| Formula | Space group | System | Theory | Remark | Result |
|---|---|---|---|---|---|
| SnSSe on ZrS2 with the S plane at the interface (S-Sn-Se upward), sliding from AbC AbC to AbC BcA stacking | - | sites labeled bottom to top, uppercase for anions and lowercase for cations, strained to the same lattice parameter | r2SCAN+rVV10 | not checked against measurements | interlayer binding energy (in AbC AbC stacking) 16.28 meV/Å²; sliding barrier (out of AbC AbC stacking) 22.06 meV per unit cell; sliding barrier per area (out of AbC AbC stacking) 1.855 meV/Å²; sliding barrier (out of AbC BcA stacking) 7.96 meV per unit cell; peak interlayer shear stress (out of AbC AbC stacking) 386 MPa |
| hexagonal Ru | P63/mmc | Nb randomly substituted for Ru, 12.0 defects per 100 lattice sites, static lattice, directionally averaged | r2SCAN + Kubo-Greenwood on PBEsol geometries | - | residual resistivity 35.1 μΩ cm; residual resistivity per defect concentration 2.9 μΩ cm per % of sites |
| anatase (001) surface of TiO2, hydroxylated with 4.7 terminal OH per nm² | - | band of the O-H stretch of hydrogen-bonded OH bonded to Ti (the higher in wavenumber of 2 such; one mode per cell), 1.3 nm² per periodic cell | rev-vdW-DF2 | the real surface's full reconstruction is left out | mean length of the stretching bonds 1.011 Å |
| amorphous Ga-Zn oxide (Ga:Zn = 1:2) | - | O atom (bonded to 1 Ga and 3 Zn; 3.42 Å from the defect) at an O vacancy (charge 0; the missing O was bonded to 1 Ga and 2 Zn; nearest metals Ga at 1.5 Å, Zn at 1.5 Å, Zn at 2.1 Å, Ga at 3.2 Å and Zn at 3.4 Å) | LAK on r2SCAN geometries | such values missed their lab check; a learned potential made the glass | quadrupole coupling C_Q of ¹⁷O 1.40 MHz |
| h-BN | P63/mmc | (O_N + B_N) complex, at the measured lattice, charge 0, spin 1/2, about C1 symmetry, nucleus: O with 3 B at 1.44 to 1.53 Å, part of the defect, 2.62 Å from the atom with the most spin | r2SCAN on HSE06 geometries | in a test radical the isotropic part was over 25% off the all-electron value | isotropic ¹⁷O hyperfine coupling a -2.00 MHz; axial ¹⁷O hyperfine coupling b (A∥ = a + 2b) -1.36 MHz |
| m-HfO2 | - | (Y_Hf + La_Hf) complex, charge -1, spin 1/2, about C1 symmetry, nucleus: O with 3 Hf at 2.13 to 2.21 Å and 1 La at 2.43 Å, 4.44 Å from the atom with the most spin | r2SCAN on HSE06 geometries | this charge is never the stable one | quadrupole coupling eQVzz/h of ¹⁷O 0.84 MHz; net spin on the atom (in its Voronoi cell) 0.018 electrons |
| heavily doped InSb (F-43m) with 3.12% substitution of Sb by As ([As] = 4.5×10²⁰ cm⁻³) | - | periodically arranged neutral impurities, cell dimensions from r2SCAN+rVV10 for the undoped crystal, no spin-orbit interaction | HSE06 on r2SCAN geometries | not checked against measurements | dopant scattering potential for electrons (rms matrix element times cell volume, between states 0.83 Å⁻¹ apart and 0.74 eV from the band edge) 120 eV Å³ |
| single Ga atom adsorbed on the distorted bare (100) surface of cubic TaN | - | - | rev-vdW-DF2 | the same calculation in r2SCAN+rVV10 missed its lab check on barriers; a soft, vacancy-free slab, unlike the real crystal | hopping diffusion barrier in the easiest direction 0.323 eV; hopping diffusion barrier in the second easiest direction 0.396 eV |
| amorphous InGaZnO_x (In/Ga/Zn molar ratio 10/1/1) | - | H atom (neighbours In at 1.92 Å (which has 4 O), In at 1.97 Å (5 O); nearest O at 2.47 and 2.53 Å) at interstitial H (charge -1; as H on metal; nearest metals In at 1.9 Å, In at 2.0 Å, Zn at 2.5 Å, In at 3.0 Å and In at 3.6 Å) | LAK on r2SCAN geometries | such values missed their lab check, which had only other elements; a learned potential made the glass; usually not the lowest form at this charge | quadrupole coupling C_Q of ²H 0.035 MHz; field-gradient asymmetry η 0.68 |
| CCHCHCHCO_ads on rhodium (100) | - | - | optB88-vdW//rev-vdW-DF2 | the same calculation in rev-vdW-DF2 missed its lab check | formation energy (against CH4(g), H2O(g) and H2(g)) 4.83 eV |
| diamond cubic Si | Fd-3m | Pt on Si's site next to S on Si's site, charge +1, spin 1/2, about C1 symmetry, nucleus: Si with 4 Si at 2.35 to 2.37 Å, 5.97 Å from the atom with the most spin | HSE06 | the isotropic part lacks core polarization | isotropic ²⁹Si hyperfine coupling a -20.7 MHz; axial ²⁹Si hyperfine coupling b (A∥ = a + 2b) -3.13 MHz |
| ScF3(100) at its fivefold site | - | reaction Sc(CH3COO)* + F* + CH3COOH(g) → Sc(CH3COO)2* + HF(g) at a top Sc atom (originally bonded to 5 F), 1.62 nm² cell | HSE06-D3(BJ)//r2SCAN+rVV10 | not checked against measurements; a state may be metastable; includes a rearrangement of the surface | reaction energy of the ligand's uptake -0.15 eV |
| hexagonal La2O3 | P-3m1 | (Vac_O + Si_La) complex, charge 0, spin 1/2, on the O site with 4 La at a mean 2.39 Å, about Cs symmetry, nucleus: La with 6 O at 2.38 to 2.76 Å, with the most spin, mean of 2 alike | PBEsol on HSE06 geometries | hardly checked against measurements for such a metal; this charge is never the stable one; the orbital term is left out, and may be large; the isotropic part lacks core polarization | isotropic ¹³⁹La hyperfine coupling a 104 MHz; axial ¹³⁹La hyperfine coupling b (A∥ = a + 2b) 15.5 MHz |
| perovskite SrZrO3:Al,F (1 Al_Zr + 1 F_O per 8 f.u.) | - | lowest-energy config. found, stress = 0, SG P1, pseudocubic a ≤ b ≤ c | PBEsol on r2SCAN+rVV10 geometries | not checked against measurements | mean Born effective charge of Sr along a 2.50 e; mean Born effective charge of Sr along b 2.52 e; mean Born effective charge of Sr along c 2.52 e; mean Born effective charge of Zr along a 5.78 e; mean Born effective charge of Zr along b 5.78 e; mean Born effective charge of Zr along c 5.68 e |
| the aqueous cleavage of the Hf-O bond of Hf(OH)3-OHf(OH)3 (a cluster model of HfO2) by NH2OH (by its O) | - | 3 further explicit waters, etchant at 1 mol/L, a path on which the metal first binds the new group | B3LYP-D4/C-PCM | this method missed its lab check; the metal has fewer neighbors than in many solids, so may react far more easily than its film; the metal may hold too few waters; ωB97M-V's barriers on metals are below measured ones; forms with a further bridge, which can be much lower, were left out | Gibbs energy rise at 25 °C (between the two points that set ωB97M-V's barrier) 40.8 kJ/mol |
| 4H-SiC(11-20) surface with all other sites capped by H | - | band of the bend of SiH bonded to three C (mixed with the Si-C stretch of C bonded to four Si; the highest in wavenumber of 3 such; one mode per cell) at the reacting site after the step SiH4(g) → SiH3* + H* (at two bonded surface atoms (bare Si and bare C)), 1.1 nm² per periodic cell | PBEsol | not checked against measurements; the product may have lower forms; rough, from few k-points | infrared intensity (per cell, summed over both in-plane directions) 43 km/mol |
| single Ru adatom on Cl-covered Pt(111) (θ_Cl = 0.25 ML) | - | - | PBEsol | a lower site may have been missed; the adatom is metastable, as it's lower once it enters or rearranges the surface; functionals disagree on its spin; the clean slab's structure differs between functionals; the added element's arrangement is assumed | distance to the nearest Cl atom (at its lowest site) 2.23 Å; height above the clean surface's outermost atom (at its lowest site) -0.08 Å; Bader charge (at its lowest site) 0.66 e; magnitude of its Hirshfeld spin moment (at its lowest site) 0.00 μB |
| gas-phase dissociation TeH(hmds)⁺ → TeH⁺ + hmds | - | hmds: bis(trimethylsilyl)amido | ωB97M-V//ωB97X-D3(BJ) | not checked against measurements | dissociation energy at 0 K 4.06 eV |
| amorphous In-Zn oxide (In:Zn = 2:1) | - | O atom (neighbours Zn at 1.83 Å (which has 3 O), Zn at 1.97 Å (5 O), In at 2.04 Å (4 O); 2.59 Å from the defect) at an O vacancy (charge +2; the missing O was bonded to 1 In and 3 Zn; nearest metals Zn at 1.9 Å, Zn at 2.3 Å, Zn at 2.4 Å, In at 2.5 Å and In at 3.3 Å), 1 eV broadening, energy scale calibrated to ZnO's measured peak | r2SCAN with a full core hole | such values missed their lab check; a learned potential made the glass | onset of the O K-edge absorption (where the cross-section reaches 0.25 Mb) 531.43 eV; centroid of the O K-edge absorption (over 528 to 548 eV) 538.35 eV; peak energy of the O K-edge absorption (1st of 4 peaks) 533.0 eV; peak energy of the O K-edge absorption (2nd of 4 peaks) 536.2 eV; peak energy of the O K-edge absorption (3rd of 4 peaks) 541.5 eV; peak energy of the O K-edge absorption (4th of 4 peaks) 545.2 eV |
| slab model of the orthorhombic Pca21 ZrO2 (100) surface (free-standing, 6 cation layers) | - | polarization along c, H2O adsorbed on both sides, 1 per side per 26 Å² surface cell | PBEsol on r2SCAN+rVV10 geometries | the same calculation in r2SCAN+rVV10 missed its lab check; the bare film is only metastable | energy change from the bare film (per H2O taken up, negative if favorable) -1.818 eV |
| substitutional niobium on an tungsten site in a-W2C | - | mean of the per-site values | r2SCAN | not checked against measurements; a learned potential made the glass | substitution energy (against bulk Nb and bulk W) -1.00 eV |
| the product complex of the gas-phase ligand exchange Rh(C2H4)2(acac) + SiH3N(CH3)2 → Rh(N(CH3)2)(C2H4)2 + SiH3OC(CH3)(CHC(CH3)(O)) | - | singlet; acac: acetylacetonate | ωB97X-D3(BJ) | - | Si-O distance (bond that the reaction forms) 1.84 Å; Si-O Mayer bond order (bond that the reaction forms) 1.25 |
| elementary step SiCl4* → SiCl3* + Cl* on CoSi(100) (Co/Si termination, PF3 precoverage 3.4 nm⁻²) | - | slab cell with a surface area of 1.17 nm² | optB88-vdW//rev-vdW-DF2 | the same calculation in rev-vdW-DF2 missed its lab check on clean surfaces' barriers; DFT didn't follow the whole path | activation barrier from the adsorbed reactant 0.51 eV; energy of the transition state less that on the clean surface, both relative to the gas -0.20 eV |
| β-Si3N4(0001) with OH and NH coverages of 6.0 and 6.0 nm⁻² | - | band of the bend of OH bonded to Si (2 modes per cell) at the reacting site before the step O-H* + SiMe3(NMe2) → O-SiMe3* + HNMe2, 1.5 nm² per periodic cell | rev-vdW-DF2 | not checked against measurements | infrared intensity (per cell, field normal to the surface) 51 km/mol |
| reaction Ir(C2H4)2(acac)* → Ir(C2H4)(acac)* + C2H4* on Ir(111) precovered with 5.0 C2H5 per nm² | - | 1.61 nm² cell, acac: acetylacetonate | optB88-vdW//rev-vdW-DF2 | the same calculation in rev-vdW-DF2 missed its lab check on clean surfaces' barriers; DFT didn't follow the whole path | activation barrier from the adsorbed reactant 2.05 eV |
| the aqueous cleavage of the Si-Ge bond of Si(GeH3)(OH)2-GeH3 (a cluster model of SiGe) by F⁻ | - | no further explicit waters, etchant at 1 mol/L, associative path | PBE0-D3(BJ)/SMD//B3LYP-D4 | this method missed its lab check; the change with temperature is unreliable; with so few waters the barrier may be far off; ωB97M-V's barriers for Ge and SiGe are far above those from measured etch rates | log10 of the Eyring rate per bond in s⁻¹ (80 °C, 1 mol/L of etchant) 8.6 |
| amorphous ternary oxide containing indium and zinc in a mole ratio of 1 to 3 | - | Zn atom (with a share of the trapped electrons; neighbours O at 1.96, 2.06 and 2.08 Å; nearest metal Zn at 2.62 Å; 1.84 Å from the defect) at an O vacancy holding one H (charge -1; as H on metal; the missing O was bonded to 1 In and 3 Zn; nearest metals In at 1.5 Å, Zn at 1.8 Å, Zn at 1.9 Å, Zn at 2.2 Å and In at 3.3 Å) | LAK on r2SCAN geometries | such values missed their lab check; a learned potential made the glass; it may ionize in a larger cell; metals trap two of the electrons, and in HSE06 such forms are almost never as stable as charge +1 | quadrupole coupling C_Q of ⁶⁷Zn 14.7 MHz; field-gradient asymmetry η 0.72 |
| amorphous ternary oxide containing indium and zinc in a mole ratio of 1 to 5 | - | Zn atom (bonded to 5 O at 2.00 to 2.16 Å), pristine, quenched model 3 | r2SCAN with semicore states | such values missed their lab check; a learned potential made the glass | quadrupole coupling C_Q of ⁶⁷Zn 19.5 MHz |
| the aqueous cleavage of the Ge-Ge bond of Ge(OH)3-GeH3 (a cluster model of germanium) by water (helped by NH3) | - | 3 further explicit waters, etchant at 1 mol/L, associative path | ωB97M-V/C-PCM//B3LYP-D4 | this method missed its lab check; the change with temperature is unreliable; ωB97M-V's barriers for Ge and SiGe are far above those from measured etch rates | log10 of the Eyring rate per bond in s⁻¹ (80 °C, 1 mol/L of etchant) -4.0 |
| shorted FeCAP made of (001)-oriented Pca21 Hf0.5Zr0.5O2 and (111)-oriented, titanium-terminated TiN electrodes | - | 8 cation planes thick, ordered alloy, rock-salt TiN strained to fit the film, single domain, polarization counted from cubic fluorite, with Si in place of all the outermost cations at its top interface, at the bottom electrode | RPBE on r2SCAN+rVV10 geometries | the same calculation in r2SCAN+rVV10 missed its lab check; an interface reacted; includes any change in the interface's bonding | change in the electron barrier on polarization switching (pointing away from the electrode minus toward it) 0.48 eV |
| amorphous phase of MgSiO3 | - | reaction Si-O + HBr → Si-Br + H-O of one molecule with one Si-O bond, for the bond with the lowest-energy transition state found | rev-vdW-DF2 on r2SCAN+rVV10 geometries | barely checked against measurements; a learned potential made the glass; probably about 0.2 eV too low, to judge by coupled cluster on molecules; the search is unsure in glasses with a metal; the molecule may have easier ways to react; a higher saddle may lie on the way; includes the molecule's move from another atom, where it may react more easily | activation barrier (from the molecule's lowest state beside the bond) 0.04 eV |
| tetragonal HfSiO4 | I41/amd | point defect Pt_Hf | r2SCAN | - | distance from the Pt atom to its nearest neighbour, O (charge -2) 2.10 Å; displacement of the Pt atom from the lattice site (charge -2) 0.00 Å; distance from the Pt atom to its nearest neighbour, O (charge -4) 1.96 Å; displacement of the Pt atom from the lattice site (charge -4) 1.51 Å |